{"formula": "adsorbed CH₃NCH on the Ru/Si-terminated (110) surface of CsCl-type RuSi", "xc": "optB88-vdW//rev-vdW-DF2", "remark": "the same calculation in rev-vdW-DF2 missed its lab check", "E_f [CH₄(g)/NH₃(g)/H₂(g) reference] [eV]": 2.12}
{"formula": "N on O's site in amorphous InGaZnO4 (cooled at 270 K/ps)", "case": "at an O site originally bonded to Ga at 1.90 Å, Ga at 2.04 Å, In at 2.12 Å, In at 2.30 Å, Fermi level at the conduction band minimum, against ½N2 and ½O2", "xc": "HSE06 (relaxed in HSE06)", "remark": "a learned potential made the glass; not checked against measurements, and a related check on crystals missed; one site in one model", "formation energy in charge state +1 [eV]": 5.20, "formation energy in charge state 0 [eV]": 4.94, "formation energy in charge state -1 [eV]": 3.98}
{"formula": "oxygen interstitial (O_i) in a-In-Ga-Zn-O with In:Ga:Zn = 2:3:1", "case": "at a site where it rests at charge 0 as a peroxide ion, with O bonded to Ga at 2.06 Å, Ga at 2.24 Å, In at 2.28 Å, and O bonded to In at 2.19 Å, In at 2.45 Å, Fermi level at the conduction band minimum, against ½O2", "xc": "r2SCAN", "remark": "a learned potential made the glass; not checked against measurements, and a related check on crystals missed; a single hole may be bound too weakly; one site in one model", "formation energy in charge state -1 [eV]": -0.21}
{"formula": "O interstitial in amorphous Ga₂O₃", "case": "Fermi level at the CBM, chemical potential set by ½O₂, site forming a peroxide-type O–O dimer in the 0 charge state, with Ga neighbors at 1.93 and 1.96 Å from one atom and 2.03 and 2.12 Å from the other", "xc": "HISS", "remark": "a learned potential made the glass; not checked against measurements, and a related check on crystals missed; a single hole may be bound too weakly; one site in one model; a lower form of another sort isn't counted", "formation energy in charge state -1 [eV]": -0.38}
{"formula": "MoO₂(C₂H₄)Br/Mo(110) adsorption system", "xc": "RPBE//rev-vdW-DF2", "remark": "the same calculation in rev-vdW-DF2 missed its lab check", "E_f [Mo(s)/HBr(g)/CH₄(g)/H₂O(g)/H₂(g) references] [eV]": -0.81}
{"formula": "CH₃CH₂CH₂C* on Co/Si-terminated CoSi(100)", "xc": "RPBE//rev-vdW-DF2", "remark": "the same calculation in rev-vdW-DF2 missed its lab check", "ΔE_f [CH₄(g)/H₂(g) reference] [eV]": 4.26}
{"formula": "Rh(CH₂CHCH)(CO)₂/Rh(211) adsorption system", "xc": "optB88-vdW//rev-vdW-DF2", "remark": "the same calculation in rev-vdW-DF2 missed its lab check", "formation energy ΔE_f with respect to solid rhodium and gaseous CH₄, H₂O and H₂ [eV]": 3.69}
{"formula": "Me-amd adsorbed on Al-terminated RuAl(100)", "case": "Me-amd: N,N'-dimethylacetamidinate", "xc": "rev-vdW-DF2", "remark": "this method missed its lab check", "E_f [CH₄(g)/NH₃(g)/H₂(g) reference] [eV]": 2.09}
{"formula": "V_O near an interface of HfO₂/SiO₂/Si(001)", "case": "2.2 Å into the amorphous SiO2 from interface 4, the lower (001) face of Si against SiO2, at a site bonded to 2 Si, Fermi level at the VBM of Si, against O2 molecules", "xc": "r2SCAN", "remark": "one site in one model; a nearby site is lower; a lower state of another sort isn't counted; not checked against measurements", "defect formation energy in charge state +2 [eV]": 6.93}
{"formula": "Ti(CH₃CH(CH₂)CH₃)Cl₃ adsorbed on the Al-terminated Al₃Ti(110) surface", "xc": "optB88-vdW//rev-vdW-DF2", "remark": "the same calculation in rev-vdW-DF2 missed its lab check", "formation energy ΔE_f with respect to solid titanium and gaseous CH₄, HCl and H₂ [eV]": -3.61}
{"formula": "W(CH₃)₂(CH)/W(110) adsorption system", "xc": "r2SCAN+rVV10//rev-vdW-DF2", "remark": "the same calculation in rev-vdW-DF2 missed its lab check", "formation energy with W(s), CH₄(g) and H₂(g) as reference states [eV]": 1.11}
{"formula": "extra H atom at an interstitial site near the amorphous HfO₂/amorphous InGa₃Zn₂O₈ interface", "case": "d = 4.9 Å from interface 1 into a-InGa₃Zn₂O₈, bonding: 1 O (q = +1), 1 Ga + 1 Zn (q = -1), E_F = VBM of a-InGa₃Zn₂O₈, reference: molecular H₂", "xc": "HSE06", "remark": "one site in one model; its depth differs with its charge; not checked against measurements", "defect formation energy in charge state +1 [eV]": -3.55}
{"formula": "CH₃CHCHC–NiSi(010) adsorption system (nickel/silicon surface termination, Miller indices in the b < a < c setting)", "xc": "r2SCAN+rVV10//rev-vdW-DF2", "remark": "the same calculation in rev-vdW-DF2 missed its lab check", "ΔE_f [CH₄(g)/H₂(g) reference] [eV]": 3.21}
{"formula": "oxygen interstitial (O_i) in a-In-Ga-Zn-O with In:Ga:Zn = 3:1:2", "case": "at a site where it rests at charge 0 as a peroxide ion, with O bonded to Zn at 2.02 Å, and O bonded to Zn at 1.93 Å, Ga at 1.98 Å, In at 2.39 Å, Fermi level at the conduction band minimum, against ½O2", "xc": "HSE06 (relaxed in HSE06)", "remark": "a learned potential made the glass; not checked against measurements, and a related check on crystals missed; one site in one model", "formation energy in charge state 0 [eV]": 1.39, "formation energy in charge state -1 [eV]": 0.67, "formation energy in charge state -2 [eV]": -0.31}
{"formula": "Co(CH3N(CH2)CH2CH2N(CH3)CH3) adsorbed on Al/Co-terminated CoAl(110)", "xc": "RPBE//rev-vdW-DF2", "remark": "the same calculation in rev-vdW-DF2 missed its lab check", "formation energy ΔE_f with respect to solid cobalt and gaseous CH₄, NH₃ and H₂ [eV]": 7.94}
{"formula": "PFO/Ru(0001) adsorption system", "xc": "r2SCAN+rVV10//rev-vdW-DF2", "remark": "the same calculation in rev-vdW-DF2 missed its lab check", "formation energy (gas-phase reference states: H₂O, PH₃, HF, H₂) [eV]": -2.91}
{"formula": "flake-C13 adsorbed on Ir(211)", "case": "flake-C13: three fused rings of six bare carbon atoms, around one that they share", "xc": "rev-vdW-DF2", "remark": "this method missed its lab check", "ΔE_f [CH₄(g)/H₂(g) reference] [eV]": 20.28}
{"formula": "one F atom replacing one O atom in amorphous In-Zn oxide (In:Zn atomic ratio 1:3)", "case": "O site with initial bond lengths O–Zn 1.95, 1.98, 2.01 Å and O–In 2.22 Å, Fermi level at the CBM, chemical potentials from ½F₂ and ½O₂", "xc": "DD-PBE0", "remark": "a learned potential made the glass; not checked against measurements; one site in one model", "formation energy in charge state +1 [eV]": -0.12}
{"formula": "oxygen vacancy near the a-Al₂O₃/a-InGaZnO₄ interface", "case": "3-coordinated site (all Al) in a-Al₂O₃, 3.1 Å away from interface 2, E_F at the top of the a-InGaZnO₄ valence band, μ set by molecular O₂", "xc": "HSE06", "remark": "one site in one model; not checked against measurements", "defect formation energy in charge state +1 [eV]": 2.08, "defect formation energy in charge state 0 [eV]": 5.62}
{"formula": "silicon vacancy near the interface between SiO₂ and Si₀.₇₅Ge₀.₂₅(001) strained to the Si lattice", "case": "4.8 Å into the Si0.75Ge0.25 from interface 2, at a site bonded to 1 Ge + 3 Si, Fermi level at the VBM of Si0.75Ge0.25, against Si", "xc": "HSE06", "remark": "one site in one model; a nearby site is lower; a lower state of another sort isn't counted; includes a wider rearrangement of the stack; not checked against measurements", "defect formation energy in charge state -2 [eV]": 4.82}
{"formula": "one F atom replacing one O atom in amorphous In-Ga oxide (In:Ga atomic ratio 1:5)", "case": "site: O, original coordination: 2 Ga (1.83, 1.85 Å) + 1 In (2.13 Å), Fermi level: CBM, reference states: ½F₂ and ½O₂", "xc": "DD-PBE0", "remark": "a learned potential made the glass; not checked against measurements; one site in one model; the ion has left its site, so it's more like an interstitial near a neutral vacancy", "formation energy in charge state -1 [eV]": 0.43}
{"formula": "Ti(CH3NCH2)(N(CH3)2)2Cp adsorbed on Si-terminated C54-TiSi2(111)", "xc": "rev-vdW-DF2", "remark": "this method missed its lab check", "formation energy ΔE_f with respect to solid titanium and gaseous CH₄, NH₃ and H₂ [eV]": 8.54}
{"formula": "CH₃C(CH₃)N/Co(0001) adsorption system", "xc": "rev-vdW-DF2", "remark": "this method missed its lab check", "E_f [CH₄(g)/NH₃(g)/H₂(g) reference] [eV]": 1.69}
{"formula": "CH3N(CH)CH2 adsorbed on Ni(111)", "xc": "rev-vdW-DF2", "remark": "this method missed its lab check", "E_f [CH₄(g)/NH₃(g)/H₂(g) reference] [eV]": 2.95}